Relaxed structures from a DFT study of interstitial H near the interface of SiO2 on GaN(1-100)

They can include metastable forms and reference structures, such as a clean host or a free molecule. Learned potentials proposed many of the starting structures, and made any amorphous part.

A periodic cell (Ga80H5N80O70Si35, charge +1), relaxed in r2SCAN:
270
Lattice="12.7344 0 0 0 10.3688 0 -0.7418 0.9081 25.2844" pbc="T T T"
N 10.889 4.716 0.415
Ga 10.898 2.742 0.594
N 4.567 4.846 0.628
Ga 1.386 8.049 0.605
N 10.845 9.9 0.645
N 1.456 10.039 0.599
Ga 1.398 2.801 0.683
N 7.708 4.619 0.701
N 1.389 4.754 0.67
Ga 10.926 7.947 0.651
Ga 7.732 8.024 0.694
Ga 4.586 2.889 0.801
Ga 4.543 8.067 0.804
N 4.616 10.02 0.829
Ga 7.725 2.706 0.944
N 7.692 9.992 0.905
Ga 12.514 0.245 1.492
Ga 9.332 5.371 1.545
Ga 12.475 5.432 1.468
N 12.504 2.195 1.574
Ga 2.962 5.486 1.593
N 9.336 7.319 1.629
N 12.542 7.383 1.589
Ga 9.34 0.219 1.722
Ga 2.979 0.287 1.69
N 2.975 2.238 1.685
N 9.399 2.164 1.728
Ga 6.163 5.432 1.652
N 2.913 7.427 1.675
N 6.153 7.375 1.687
Ga 6.141 0.273 1.837
N 6.105 2.212 1.835
Ga 12.502 2.828 3.412
N 2.963 4.815 3.438
N 9.339 4.78 3.423
N 12.496 4.791 3.352
Ga 12.523 8.012 3.422
N 12.519 9.977 3.376
Ga 9.363 2.827 3.52
Ga 2.959 2.859 3.501
N 6.144 4.806 3.498
Ga 2.932 8.029 3.501
Ga 6.15 8.004 3.522
Ga 9.342 7.976 3.464
N 9.343 9.933 3.528
N 2.957 9.986 3.502
Ga 6.14 2.857 3.607
N 6.14 9.953 3.613
Ga 1.343 5.433 4.336
Ga 10.937 5.424 4.343
Ga 10.954 0.228 4.376
Ga 1.343 0.254 4.367
N 1.347 2.21 4.382
N 10.953 2.184 4.414
Ga 4.539 5.447 4.4
Ga 7.759 5.426 4.391
N 1.346 7.384 4.417
N 4.531 7.391 4.428
N 7.754 7.37 4.425
N 10.949 7.373 4.393
Ga 7.761 0.232 4.451
Ga 4.531 0.252 4.455
N 4.528 2.206 4.462
N 7.767 2.191 4.452
Ga 1.352 2.839 6.213
Ga 10.929 2.833 6.233
N 1.353 4.795 6.197
N 4.549 4.799 6.246
N 7.75 4.788 6.242
N 10.925 4.789 6.205
Ga 1.36 8.021 6.247
Ga 10.944 8.012 6.23
N 1.357 9.977 6.216
N 10.939 9.966 6.226
Ga 4.542 2.845 6.271
Ga 7.755 2.834 6.27
Ga 4.536 8.021 6.264
Ga 7.747 8.013 6.256
N 4.535 9.971 6.278
N 7.748 9.964 6.28
Ga 2.941 5.436 7.134
Ga 12.506 5.431 7.14
N 2.938 2.198 7.151
N 6.151 2.199 7.172
N 9.346 2.195 7.189
N 12.508 2.194 7.16
Ga 6.152 5.431 7.155
Ga 9.345 5.424 7.152
N -0.21 7.381 7.209
N 2.941 7.387 7.207
N 6.137 7.38 7.175
N 9.355 7.375 7.162
Ga 2.937 10.612 7.156
Ga 6.139 10.61 7.159
Ga 9.351 10.607 7.153
Ga 12.516 10.608 7.151
Ga -0.238 2.839 8.974
Ga 2.949 2.838 8.963
Ga 6.153 2.843 8.992
Ga 9.326 2.835 9.018
N -0.234 4.796 8.998
N 2.943 4.796 8.979
N 6.154 4.796 9.01
N 9.34 4.785 9.01
Ga 6.131 8.018 9.005
Ga 9.354 8.019 8.983
N -0.219 9.968 8.994
N 2.944 9.973 8.994
N 6.132 9.968 8.989
N 9.339 9.974 8.994
Ga -0.194 8.02 9.051
Ga 2.947 8.028 9.053
N 1.353 2.18 9.865
N 4.55 2.188 9.874
N 10.921 2.204 9.948
Ga 4.542 5.442 9.885
Ga 7.755 5.412 9.941
Ga 10.915 5.416 9.941
Ga 1.362 5.462 9.89
N 7.753 7.362 9.869
Ga 1.367 10.583 9.925
Ga 4.539 10.595 9.905
Ga 7.723 10.627 9.874
Ga 10.929 10.612 9.899
N 7.727 2.215 9.962
N 4.536 7.391 9.99
N 10.94 7.367 9.959
N 1.389 7.403 10.085
Ga 1.367 2.874 11.624
Ga 7.758 8.04 11.648
Ga 4.544 2.842 11.665
N 1.345 4.839 11.717
N 4.536 4.801 11.707
N 4.52 9.963 11.733
N 7.705 9.985 11.679
N 10.927 9.964 11.726
Ga 7.695 2.837 11.816
Ga 10.905 2.839 11.77
N 7.777 4.781 11.815
N 10.896 4.788 11.831
Ga 4.567 8.027 11.845
Ga 10.928 8.019 11.767
N 1.375 9.942 11.761
Ga 1.41 8.021 12.003
N 2.93 2.232 12.526
N -0.184 2.162 12.63
N 6.237 7.341 12.62
Ga 9.301 10.588 12.598
N 6.071 2.148 12.736
N 9.318 2.152 12.654
Ga -0.236 5.422 12.65
Ga 2.973 5.418 12.669
Ga 6.136 5.39 12.659
N 9.308 7.429 12.663
Ga -0.221 10.526 12.673
Ga 6.122 10.55 12.675
Ga 2.955 10.606 12.718
Ga 9.32 5.453 12.833
N -0.254 7.339 12.911
N 3.086 7.364 13.119
H 9.346 2.427 13.639
Si 2.864 2.831 14.163
O 2.657 4.427 14.175
O 5.954 4.43 14.195
O 6.085 9.544 14.201
O 9.149 9.789 14.2
H 2.886 10.299 14.201
Si 0.042 2.645 14.261
Si 5.747 2.854 14.337
O 0.033 4.354 14.32
Si 6.362 7.972 14.268
Si 9.205 8.194 14.269
O -0.239 9.635 14.276
Si 12.137 8.092 14.525
H 0.95 4.625 14.612
O 9.582 5.028 14.595
O 1.497 2.217 14.812
O 4.248 2.415 14.837
Si 3.623 7.491 14.902
O 7.821 7.597 14.898
O 5.199 7.084 14.96
O 10.596 7.774 14.954
O 11.563 2.011 15.068
O 6.638 2.15 15.446
O 0.16 7.364 15.746
O 3.664 8.927 15.686
O 2.843 6.438 15.848
Si 9.376 4.746 16.176
O 7.914 4.137 16.432
Si 11.358 2.34 16.653
O 10.424 3.622 16.691
Si 7.284 2.716 16.813
O 8.288 1.509 17.102
O 0.075 2.714 17.237
O 9.561 5.933 17.247
Si 3.892 9.181 17.295
O 10.786 1.065 17.446
Si 0.093 7.591 17.376
Si 2.786 6.421 17.491
O 0.407 9.169 17.546
O 2.791 10.312 17.662
O 1.236 6.582 17.928
O 3.626 7.72 17.963
O 5.288 9.641 17.994
O 6.351 2.989 18.081
Si 9.349 1.095 18.21
O 3.417 5.098 18.155
O 11.471 7.301 18.174
Si 1.43 9.989 18.484
Si 10.103 6.566 18.634
Si 0.441 2.506 18.809
O 8.997 10.039 18.792
O 0.793 0.962 19.07
O 1.656 3.459 19.127
O 8.934 7.537 19.162
O 9.381 2.252 19.341
O 4.172 2.811 19.349
Si 3.119 4.022 19.345
Si 5.757 2.575 19.521
Si 5.622 9.862 19.599
O 11.923 2.955 19.7
O 1.816 8.99 19.666
O 6.057 1.03 19.826
O 10.434 5.613 19.923
Si 8.537 8.925 19.857
O 6.922 8.989 20.057
Si 10.59 2.408 20.419
O 4.289 9.581 20.499
O 6.383 3.432 20.748
O 3.155 4.67 20.812
Si 2.904 8.774 20.826
O 10.909 0.924 20.937
O 3.311 7.232 20.882
O 8.169 5.337 21.154
O 5.489 5.846 21.222
O 9.41 9.136 21.219
Si 9.77 5.095 21.324
O 10.111 3.515 21.483
Si 6.693 4.803 21.546
Si 3.889 5.898 21.524
O 12.05 8.993 21.773
Si 10.715 9.932 21.791
O 2.055 9.145 22.137
O 10.352 5.786 22.703
Si 0.577 9.292 22.789
O 3.479 5.814 23.098
O 0.316 10.881 23.108
O 6.696 4.686 23.168
O 10.532 10.454 23.302
O 2.626 0.895 23.845
O 8.208 11.052 23.825
O 8.266 6.613 23.942
O 5.424 11.08 23.888
Si 9.873 6.482 24.099
O 5.625 6.83 24.132
O 0.543 8.432 24.154
Si 9.74 1.051 24.285
Si 1.092 1.295 24.258
Si 6.895 5.863 24.253
O 10.082 2.617 24.364
O 0.782 2.859 24.365
Si 4.033 6.636 24.365
O 10.432 7.944 24.366
Si 6.857 1.179 24.545
Si 4.027 1.31 24.501
O 4.071 2.906 24.543
O 3.469 8.116 24.518
H 7.042 8.734 24.471
O 6.949 2.752 24.665
H 0.679 6.002 24.988

A periodic cell (Ga80H5N80O70Si35, charge -1), relaxed in r2SCAN:
270
Lattice="12.7344 0 0 0 10.3688 0 -0.7418 0.9081 25.2844" pbc="T T T"
N 10.885 4.708 0.422
Ga 10.903 2.737 0.59
N 4.57 4.849 0.622
Ga 10.931 7.943 0.635
Ga 1.39 8.051 0.594
N 10.848 9.898 0.643
N 1.462 10.04 0.592
Ga 1.403 2.802 0.671
N 7.703 4.627 0.7
N 1.393 4.757 0.658
Ga 7.738 8.025 0.684
Ga 4.591 2.894 0.79
Ga 4.545 8.066 0.787
N 4.619 10.021 0.816
Ga 7.73 2.714 0.938
N 7.695 9.992 0.897
Ga 12.519 0.246 1.485
Ga 9.333 5.375 1.541
Ga 12.478 5.434 1.461
N 12.512 2.197 1.565
Ga 6.162 5.44 1.646
Ga 2.966 5.491 1.584
N 9.341 7.323 1.619
N 12.546 7.386 1.579
Ga 9.345 0.222 1.714
Ga 2.984 0.292 1.68
N 2.981 2.244 1.673
N 9.402 2.167 1.721
N 2.918 7.432 1.666
N 6.156 7.383 1.673
Ga 6.145 0.278 1.825
N 6.109 2.217 1.824
N 12.508 4.799 3.341
Ga 12.515 2.837 3.405
N 2.975 4.824 3.426
N 9.35 4.788 3.413
Ga 12.534 8.021 3.413
N 12.532 9.985 3.364
Ga 9.374 2.837 3.514
Ga 2.97 2.868 3.492
N 6.155 4.816 3.487
Ga 2.945 8.039 3.492
Ga 6.161 8.014 3.511
Ga 9.353 7.985 3.455
N 9.354 9.943 3.517
N 2.971 9.996 3.489
Ga 6.151 2.867 3.598
N 6.152 9.963 3.599
Ga 1.356 5.445 4.33
Ga 10.949 5.435 4.338
Ga 7.772 0.244 4.443
Ga 10.967 0.238 4.369
Ga 1.358 0.265 4.36
Ga 4.545 0.264 4.448
N 1.361 2.221 4.368
N 4.54 2.218 4.449
N 7.777 2.203 4.438
N 10.966 2.196 4.4
Ga 7.771 5.438 4.384
Ga 4.551 5.458 4.394
N 1.359 7.396 4.401
N 4.545 7.404 4.414
N 7.765 7.382 4.41
N 10.96 7.384 4.377
Ga 10.948 2.849 6.227
Ga 1.372 2.854 6.209
N 1.373 4.81 6.181
N 4.571 4.814 6.23
N 7.77 4.803 6.223
N 10.944 4.804 6.189
Ga 1.381 8.036 6.239
Ga 7.765 8.028 6.249
Ga 10.963 8.027 6.222
N 1.379 9.992 6.199
N 10.959 9.981 6.209
Ga 4.562 2.86 6.267
Ga 7.773 2.85 6.263
Ga 4.559 8.036 6.259
N 4.558 9.986 6.262
N 7.765 9.979 6.263
Ga -0.196 0.256 7.142
Ga 9.37 0.256 7.144
N -0.207 2.211 7.14
N 2.959 2.214 7.134
Ga -0.209 5.447 7.137
Ga 6.176 5.447 7.149
Ga 9.365 5.441 7.148
Ga 2.962 5.452 7.129
N 9.373 7.392 7.142
Ga 2.961 0.26 7.15
Ga 6.161 0.256 7.158
N 6.171 2.215 7.158
N 9.364 2.213 7.171
N -0.19 7.398 7.185
N 2.965 7.403 7.185
N 6.159 7.397 7.163
Ga -0.213 2.86 8.969
Ga 2.975 2.856 8.961
Ga 6.18 2.86 8.992
Ga 9.352 2.858 9.014
N -0.211 4.815 8.975
N 2.972 4.813 8.957
N 6.19 4.813 8.986
N 9.364 4.807 8.988
Ga -0.165 8.039 9.041
Ga 2.978 8.044 9.046
Ga 6.162 8.034 9.01
Ga 9.384 8.038 8.977
N -0.19 9.988 8.969
N 2.979 9.989 8.972
N 6.163 9.985 8.977
N 9.361 9.993 8.968
N 1.381 2.2 9.84
N 4.579 2.202 9.857
N 10.944 2.228 9.922
Ga 7.787 5.428 9.945
Ga 10.941 5.439 9.948
Ga 1.384 5.478 9.891
Ga 4.575 5.459 9.871
N 7.786 7.381 9.86
N 10.966 7.391 9.924
Ga 1.4 10.604 9.913
Ga 4.568 10.609 9.907
Ga 7.755 10.644 9.875
Ga 10.955 10.636 9.883
N 7.754 2.233 9.95
N 1.421 7.421 10.045
N 4.569 7.409 9.975
Ga 1.388 2.897 11.622
Ga 4.567 2.861 11.664
N 4.586 4.817 11.668
N 1.377 4.855 11.691
Ga 7.813 8.054 11.656
N 1.416 9.956 11.723
N 4.557 9.972 11.721
N 7.749 10.001 11.671
N 10.957 9.983 11.68
Ga 7.729 2.858 11.823
Ga 10.954 2.884 11.766
N 7.811 4.8 11.806
N 10.923 4.828 11.797
Ga 10.989 8.035 11.752
Ga 4.601 8.036 11.858
Ga 1.443 8.035 11.99
N 2.958 2.233 12.497
N -0.154 2.181 12.583
N 9.357 2.172 12.637
Ga 2.998 5.431 12.634
N 6.288 7.357 12.61
Ga -0.185 10.59 12.628
Ga 9.358 10.605 12.591
N 6.105 2.158 12.725
Ga -0.188 5.419 12.743
Ga 6.165 5.402 12.658
N 9.367 7.446 12.653
Ga 2.976 10.625 12.711
Ga 6.157 10.563 12.667
Ga 9.373 5.467 12.841
N -0.211 7.375 12.83
N 3.13 7.367 13.093
H 9.398 2.444 13.622
Si 2.884 2.866 14.143
O 2.872 4.448 14.116
Si 0.027 2.785 14.229
O -0.173 4.368 14.221
O 5.985 4.426 14.18
O 6.135 9.563 14.191
O -0.239 9.709 14.194
O 9.219 9.799 14.188
H 2.912 10.277 14.185
Si 5.753 2.855 14.335
Si 6.421 7.991 14.265
Si 9.307 8.203 14.273
Si 12.278 8.144 14.473
O 9.482 5.084 14.623
O 1.496 2.303 14.758
O 4.264 2.363 14.804
O 5.254 7.099 14.934
Si 3.65 7.439 14.908
O 7.892 7.636 14.886
O 10.723 7.795 14.923
O 11.608 1.983 15.022
O 6.647 2.176 15.457
O 0.503 7.515 15.547
O 3.662 8.875 15.684
O 2.966 6.337 15.853
Si 9.376 4.761 16.209
O 7.913 4.14 16.505
Si 11.34 2.302 16.586
O 10.385 3.572 16.64
H 11.924 6.074 16.648
Si 7.263 2.724 16.846
O 8.189 1.462 17.169
Si -0.087 7.239 17.232
O 0.024 2.657 17.253
O 9.55 5.919 17.317
Si 3.8 9.104 17.302
O 10.718 1.023 17.355
Si 2.757 6.335 17.478
O 0.269 8.909 17.497
O 2.638 10.167 17.651
O 1.229 6.464 17.899
O 3.611 7.634 17.976
O 5.192 9.63 17.984
O 6.303 2.999 18.106
Si 9.33 1.04 18.19
O 3.386 5.005 18.174
Si 1.239 9.762 18.405
O 11.441 7.372 18.458
Si 10.099 6.559 18.709
Si 0.405 2.346 18.794
O 8.998 9.984 18.805
O 0.613 0.767 18.99
O 1.692 3.2 19.136
O 9.4 2.199 19.324
O 8.85 7.454 19.251
Si 3.062 3.954 19.364
O 4.188 2.818 19.494
Si 5.763 2.546 19.552
Si 5.561 9.839 19.572
O 1.726 8.873 19.661
O 6.044 0.991 19.81
O 11.953 2.871 19.753
Si 8.489 8.881 19.863
O 10.371 5.521 19.963
O 6.865 8.967 20.039
Si 10.587 2.356 20.418
O 4.22 9.584 20.474
O 6.444 3.334 20.805
O 2.99 4.677 20.81
Si 2.845 8.75 20.786
O 3.334 7.237 20.941
O 10.871 0.873 20.961
O 8.135 5.292 21.242
O 5.418 5.709 21.196
O 9.341 9.111 21.251
Si 9.737 5.018 21.352
O 10.074 3.434 21.505
Si 3.824 5.846 21.511
Si 6.66 4.733 21.574
O 12.008 8.953 21.799
Si 10.667 9.883 21.795
O 2.022 9.146 22.119
O 10.34 5.707 22.737
Si 0.551 9.278 22.774
O 3.469 5.772 23.11
O 0.298 10.87 23.11
O 6.624 4.676 23.204
O 10.52 10.411 23.32
O 2.626 0.895 23.833
O 8.209 11.054 23.818
O 8.257 6.597 23.942
O 5.427 11.084 23.881
Si 9.865 6.452 24.098
O 5.618 6.852 24.131
Si 1.088 1.288 24.244
O 0.536 8.426 24.152
Si 9.745 1.041 24.277
Si 6.876 5.867 24.252
Si 4.025 6.631 24.348
O 10.093 2.606 24.364
O 0.785 2.854 24.356
O 10.428 7.915 24.362
Si 6.86 1.18 24.538
Si 4.026 1.311 24.488
O 4.073 2.906 24.534
O 3.452 8.108 24.508
H 7.057 8.739 24.461
O 6.962 2.75 24.665
H 0.682 6.008 24.978

A periodic cell (Ga80H5N80O70Si35, net moment 1 μB), relaxed in r2SCAN:
270
Lattice="12.7344 0 0 0 10.3688 0 -0.7418 0.9081 25.2844" pbc="T T T"
N 10.894 4.708 0.402
Ga 10.909 2.736 0.584
N 4.574 4.849 0.622
Ga 10.934 7.941 0.641
Ga 1.395 8.05 0.602
N 10.854 9.895 0.64
N 1.467 10.04 0.592
Ga 1.407 2.802 0.677
N 7.711 4.616 0.683
N 1.398 4.755 0.66
Ga 7.741 8.023 0.683
Ga 4.596 2.891 0.795
Ga 4.553 8.069 0.8
N 4.625 10.023 0.819
Ga 7.736 2.706 0.939
N 7.702 9.993 0.893
Ga 12.524 0.244 1.488
Ga 9.338 5.368 1.532
Ga 12.483 5.43 1.46
N 12.515 2.195 1.565
Ga 6.172 5.433 1.644
Ga 2.969 5.487 1.589
N 9.344 7.317 1.617
N 12.549 7.382 1.58
Ga 9.351 0.217 1.716
Ga 2.989 0.29 1.685
N 2.985 2.24 1.676
N 9.41 2.162 1.717
N 2.922 7.429 1.668
N 6.164 7.377 1.677
Ga 6.152 0.274 1.83
N 6.115 2.213 1.825
N 12.508 4.792 3.339
Ga 12.515 2.829 3.406
N 2.974 4.816 3.428
N 9.351 4.78 3.407
Ga 12.534 8.012 3.416
N 12.532 9.977 3.366
Ga 9.377 2.828 3.513
Ga 2.97 2.861 3.496
N 6.156 4.808 3.486
Ga 2.945 8.032 3.497
Ga 6.163 8.005 3.516
Ga 9.355 7.976 3.457
N 9.356 9.933 3.517
N 2.97 9.989 3.492
Ga 6.154 2.859 3.6
N 6.154 9.954 3.602
Ga 1.354 5.435 4.333
Ga 10.95 5.425 4.337
Ga 7.775 0.234 4.446
Ga 10.968 0.228 4.372
Ga 1.356 0.256 4.363
Ga 4.544 0.254 4.449
N 1.36 2.212 4.371
N 4.541 2.209 4.45
N 7.78 2.193 4.439
N 10.967 2.185 4.403
Ga 4.55 5.449 4.394
Ga 7.773 5.428 4.382
N 1.358 7.386 4.406
N 4.544 7.394 4.417
N 7.768 7.372 4.413
N 10.961 7.374 4.381
Ga 1.367 2.842 6.21
Ga 10.948 2.835 6.229
N 1.367 4.797 6.185
N 4.562 4.802 6.232
N 7.767 4.791 6.224
N 10.943 4.791 6.191
Ga 1.374 8.023 6.244
Ga 10.961 8.013 6.226
N 1.373 9.979 6.204
N 10.957 9.967 6.215
Ga 4.557 2.849 6.266
Ga 7.773 2.837 6.263
Ga 4.551 8.024 6.26
Ga 7.764 8.015 6.251
N 4.551 9.974 6.265
N 7.766 9.967 6.268
N -0.209 2.196 7.15
N 2.954 2.201 7.138
Ga 2.954 5.438 7.133
Ga 6.169 5.433 7.143
Ga 9.363 5.426 7.145
Ga 12.523 5.432 7.142
N 9.371 7.378 7.15
Ga 9.37 10.61 7.149
N 6.168 2.201 7.154
N 9.364 2.197 7.174
N -0.195 7.383 7.198
N 2.957 7.39 7.194
N 6.154 7.383 7.161
Ga -0.201 10.61 7.151
Ga 2.953 10.616 7.153
Ga 6.156 10.613 7.152
Ga -0.216 2.84 8.976
Ga 2.965 2.843 8.96
Ga 6.172 2.846 8.982
Ga 9.353 2.839 9.013
N -0.215 4.797 8.986
N 2.956 4.8 8.967
N 6.174 4.799 8.983
N 9.361 4.789 8.989
Ga 6.149 8.021 9
Ga 9.378 8.02 8.981
N -0.197 9.969 8.983
N 2.962 9.975 8.98
N 6.152 9.971 8.973
N 9.362 9.976 8.981
Ga -0.173 8.02 9.053
Ga 2.962 8.029 9.051
N 1.377 2.184 9.857
N 4.572 2.19 9.853
N 7.749 2.216 9.938
N 10.943 2.203 9.937
Ga 4.561 5.446 9.87
Ga 7.774 5.413 9.924
Ga 10.937 5.414 9.949
Ga 1.372 5.458 9.914
N 7.772 7.365 9.855
N 10.958 7.369 9.949
Ga 1.388 10.588 9.927
Ga 4.557 10.598 9.896
Ga 7.744 10.629 9.861
Ga 10.954 10.613 9.902
N 4.556 7.395 9.975
N 1.408 7.403 10.073
Ga 1.387 2.881 11.636
Ga 7.781 8.04 11.641
Ga 4.56 2.853 11.651
N 1.352 4.843 11.728
N 4.563 4.81 11.674
N 1.402 9.936 11.747
N 4.542 9.961 11.714
N 7.729 9.985 11.659
N 10.955 9.957 11.719
Ga 7.725 2.846 11.797
Ga 10.957 2.847 11.776
N 7.79 4.788 11.782
N 10.908 4.792 11.803
Ga 4.581 8.027 11.842
Ga 10.965 8.009 11.77
Ga 1.426 8.018 12.007
N 2.964 2.227 12.512
N -0.145 2.137 12.607
N 9.345 2.159 12.631
Ga 6.152 5.386 12.644
N 6.259 7.342 12.61
Ga 9.331 10.598 12.573
N 6.103 2.149 12.7
Ga 2.982 5.408 12.661
N 9.329 7.436 12.662
Ga -0.188 10.542 12.678
Ga 2.974 10.615 12.708
Ga 6.142 10.554 12.652
Ga -0.231 5.381 12.792
Ga 9.34 5.451 12.805
N -0.227 7.352 12.899
N 3.109 7.366 13.111
H 9.362 2.425 13.618
Si 0.08 2.713 14.248
Si 2.921 2.846 14.162
O 2.906 4.433 14.16
O 5.999 4.418 14.175
O 6.085 9.55 14.18
O 9.14 9.816 14.179
H 2.913 10.271 14.182
Si 5.782 2.842 14.305
O -0.083 4.3 14.269
H 11.078 5.747 14.303
Si 6.375 7.98 14.255
Si 9.214 8.223 14.259
O -0.19 9.635 14.269
Si 12.163 8.101 14.51
O 9.269 5.003 14.598
O 1.548 2.246 14.788
O 4.307 2.341 14.812
Si 3.639 7.477 14.892
O 7.833 7.634 14.9
O 11.67 1.896 15.042
O 5.221 7.085 14.951
O 10.607 7.842 14.966
O 6.732 2.164 15.388
O 0.165 7.375 15.746
O 3.682 8.913 15.69
O 2.867 6.438 15.857
Si 9.272 4.691 16.186
O 10.307 3.499 16.515
Si 11.33 2.284 16.569
O 7.836 4.136 16.643
Si 7.22 2.67 16.838
O 8.185 1.445 17.184
O 9.622 5.863 17.235
O -0.035 2.762 17.263
Si 3.894 9.169 17.294
O 10.74 1.024 17.383
Si 0.098 7.586 17.367
Si 2.791 6.414 17.49
O 0.4 9.166 17.556
O 2.795 10.305 17.658
O 1.244 6.587 17.934
O 6.163 2.871 18.023
O 3.625 7.717 17.98
O 5.287 9.636 18.006
Si 9.341 1.07 18.201
O 3.424 5.1 18.186
O 11.478 7.289 18.18
Si 1.426 10.002 18.469
Si 10.116 6.536 18.616
Si 0.396 2.525 18.801
O 9.047 10.02 18.833
O 0.786 0.983 19.03
O 1.607 3.493 19.095
O 8.933 7.506 19.128
O 9.404 2.25 19.311
O 4.091 2.777 19.424
Si 3.074 4.021 19.357
Si 5.681 2.538 19.52
Si 5.623 9.84 19.609
O 1.806 9.028 19.677
O 11.932 2.939 19.782
O 6.023 1.012 19.88
O 10.426 5.592 19.921
Si 8.551 8.888 19.852
O 6.936 8.974 20.05
Si 10.57 2.392 20.43
O 4.3 9.537 20.517
O 6.367 3.444 20.686
O 3.099 4.661 20.831
Si 2.893 8.768 20.823
O 3.26 7.215 20.876
O 10.856 0.902 20.954
O 8.145 5.345 21.138
O 5.449 5.837 21.206
O 9.416 9.068 21.23
Si 9.745 5.082 21.312
O 10.052 3.495 21.483
Si 6.666 4.801 21.513
Si 3.85 5.889 21.519
O 12.056 8.986 21.77
Si 10.702 9.899 21.795
O 2.06 9.142 22.146
O 10.342 5.769 22.689
Si 0.579 9.291 22.787
O 6.677 4.679 23.139
O 3.464 5.817 23.102
O 0.318 10.881 23.105
O 10.534 10.419 23.311
O 2.635 0.9 23.835
O 8.217 11.055 23.813
O 8.264 6.596 23.924
O 5.434 11.088 23.879
Si 9.871 6.468 24.086
O 5.627 6.824 24.115
Si 6.89 5.848 24.232
O 0.541 8.432 24.152
Si 9.752 1.04 24.279
Si 1.099 1.296 24.252
O 10.103 2.604 24.354
O 0.791 2.86 24.357
Si 4.035 6.638 24.359
O 10.429 7.931 24.355
Si 6.867 1.184 24.536
Si 4.035 1.314 24.493
O 4.081 2.91 24.535
O 3.48 8.121 24.512
H 7.049 8.731 24.46
O 6.965 2.757 24.655
H 0.69 6.003 24.979
